Simulation summary

Formula, Space group, Theory, Excess of the least direct gap over the band gap by DD-r2SCANH [eV]
rhombohedral MgHg(CO3)2, "R-3, rhombohedral", DD-r2SCANH with spin-orbit coupling, 0.65